{"compound": "Pca2_1 Hf0.5Zr0.5O2 (111) slab in vacuum (2 cation layers)", "system": "polar axis c, Hf and Zr in alternate planes, 1×2 cell, with 1 × (O²⁻ added on the positive face and O²⁻ taken off on the negative face) per 91 Å² cell", "method": "r2SCAN+rVV10", "remark": "not checked against measurements; it may have no barrier to the lower form; only metastable", "average bond length in cation layer 1 from the positive polar surface [angstrom]": 2.123, "average bond length in cation layer 2 from the positive polar surface [angstrom]": 2.080}
{"compound": "α-cristobalite SiO2(101) with 4.9 single silanols per nm²", "system": "band of the Si-O stretch of O bonded to two Si (mixed with the O-Si stretch of SiH3 bonded to O; one mode per cell) at the reacting site after the step O-H* + SiH3(NiPr2) → O-SiH3* + HNiPr2, 1.6 nm² cell", "method": "rev-vdW-DF2", "remark": "not checked against measurements; the product may have lower forms", "integrated IR absorption intensity per cell, polarised along the surface normal [km/mol]": 200}